## GaBAs₂ (R3m), neutral As-on-Ga antisite defect, supercell of 28 atoms
PBE0@PBE results
calculated width of the largest electronic gap close to E_F: 0.862 eV
calculated energy of the lowest unoccupied state relative to the highest occupied state: 0.862 eV

## Hf3ZrO8 (P2/m)
HSE results
calculated width of the largest electronic gap close to E_F: 5.454 eV
calculated energy of the lowest unoccupied state relative to the highest occupied state: 5.454 eV

## Al3As2Sb (I-4m2)
HSE results
calculated width of the largest electronic gap close to E_F: 1.881 eV
calculated energy of the lowest unoccupied state relative to the highest occupied state: 1.881 eV

## AuAlC₂N₄ (C2/m), neutral native Al interstitial, supercell of 24 atoms
HSE results
calculated width of the largest electronic gap close to E_F: 1.326 eV
calculated energy of the lowest unoccupied state relative to the highest occupied state: 0.000 eV